α-cristobalite SiO₂(101) at a surface fluorine density of 4.9 nm⁻², ligand transfer F* + SiBr(CH3)3 → Br* + SiF(CH3)3, which hands Br to a top Si atom (originally bonded to 3 O and 1 F), in-plane supercell area: 1.63 nm2 | ωB97M-V//r2SCAN+rVV10 (remark: not checked against measurements) | adsorption energy before reaction (negative if bound): -0.47 eV | net reaction energy including product desorption, relative to the separated reactants: 0.16 eV | reaction energy from the separated reactants to the adsorbed products, before desorption: -0.18 eV | desorption energy of the product molecule: 0.34 eV
Ge(110) with a single hydrogen atom chemisorbed on each first-layer germanium atom, etch step (*Ge)(*GeH)2GeH + H2(g) → (*GeH)2GeH2 + *GeH (H2 breaking the Ge-Ge back bond), lateral cell size: 1.36 nm² | rev-vdW-DF2//r2SCAN+rVV10 (remark: not checked against measurements) | reactant adsorption energy (negative if bound): -0.04 eV | ΔE (separated reactants → product): 0.61 eV
Si(100)-(2×1):Cl with one Cl per dimer atom, etch step Cl2(g) → Cl (held as an anion, near the surface but with no covalent bond to it) + Cl (on the site's own Si and its neighbour Si), with the surface's Si-Si parted (the first reaction of Cl2 near the Si-Ge back bond of (*Ge)(*Si)(*SiCl)SiCl; Ge in place of one of the site's Si neighbours), lateral cell size: 1.18 nm² | RPBE//r2SCAN+rVV10 (remark: not checked against measurements) | reactant adsorption energy (negative if bound): 0.12 eV | ΔE (separated reactants → product): 0.83 eV